DFT results

At the r²SCAN level, TbMn6Sn6 (P6/mmm) shows a width of hyperbolic range of 0.00 eV and a mean interband ε2 from 800 to 2500 nm of 42.